Calculated properties

| Crystal | Functional | Remark | Optical relative permittivity ε_opt | ε_s |
|---|---|---|---|---|
| amorphous Si67B19Al14 oxide | r2SCAN+rVV10 | a learned potential made the glass; the cells have voids | 2.14 | 3.91 |
| Si0.86Zr0.14O0.511N0.992 glass | r2SCAN+rVV10 | a learned potential made the glass | 3.96 | 9.25 |
| amorphous Hf74Si26 oxynitride with 11% N | r2SCAN+rVV10 | a learned potential made the glass | 4.00 | 14.9 |
| amorphous Hf54Ta46 oxide | r2SCAN+rVV10 | a learned potential made the glass | 4.48 | 19.9 |
| Si0.66Ba0.18Al0.16O0.551N0.793 glass | r2SCAN+rVV10 | a learned potential made the glass | 3.48 | 9.97 |
| 49.3In2O3·32.8SiO2·17.9GeO2 glass | r2SCAN+rVV10 | a learned potential made the glass | 3.64 | 12.6 |
| 69.8HfO2·26ZrO2·4.2Al2O3 glass | r2SCAN+rVV10 | a learned potential made the glass | 4.39 | 19.3 |
| amorphous Zr61Hf39 oxynitride with 50% N | r2SCAN+rVV10 | a learned potential made the glass | 6.35 | 27.1 |
| Ge18Si12Te70 glass | r2SCAN+rVV10 | a learned potential made the glass | 13.6 | 25.4 |
| 79.8SiO2·9.3Al2O3·10.9GeO2 glass | r2SCAN+rVV10 | a learned potential made the glass; the cells have voids | 2.26 | 4.36 |
| amorphous Hf40Si37Al23 oxide | r2SCAN+rVV10 | a learned potential made the glass | 3.16 | 10.1 |
| amorphous Si50Al40Ti10 oxide | r2SCAN+rVV10 | a learned potential made the glass | 2.65 | 6.41 |
| 51.4HfO2·21.5La2O3·17.4Al2O3·9.7SiO2 glass | r2SCAN+rVV10 | a learned potential made the glass | 3.75 | 17.3 |
| 72.6ZrO2·20.4Al2O3·7Nb2O5 glass | r2SCAN+rVV10 | a learned potential made the glass | 4.30 | 20.3 |
| amorphous Ge30Se36Te34 | r2SCAN+rVV10 | a learned potential made the glass | 10.4 | 16.9 |
| amorphous In89Hf11 oxide | r2SCAN+rVV10 | a learned potential made the glass | 4.41 | 16.6 |
| 63TiO2·21.9Nb2O5·15.1Ta2O5 glass | r2SCAN+rVV10 | a learned potential made the glass | 5.00 | 26.1 |
| amorphous Ge73Si11Zn10Ti6 oxide | r2SCAN+rVV10 | a learned potential made the glass | 2.84 | 6.98 |
| 40.9Ga2O3·40.9In2O3·18.2ZnO glass | r2SCAN+rVV10 | a learned potential made the glass | 4.14 | 15.5 |
| 93.6TiO2·6.4Ta2O5 glass | r2SCAN+rVV10 | a learned potential made the glass | 5.49 | 31.4 |
| Hf0.87Si0.13O1.195N0.537 glass | r2SCAN+rVV10 | a learned potential made the glass | 5.13 | 22.3 |
| 52.5Al2O3·16.9B2O3·18.6SiO2·11.9CaO glass | r2SCAN+rVV10 | a learned potential made the glass | 2.64 | 7.43 |
| Ge13Sb15Te48Se24 glass | r2SCAN+rVV10 | a learned potential made the glass | 13.2 | 28.0 |
| 50Ta2O5·30Bi2O3·12Al2O3·8Nb2O5 glass | r2SCAN+rVV10 | a learned potential made the glass | 4.38 | 24.1 |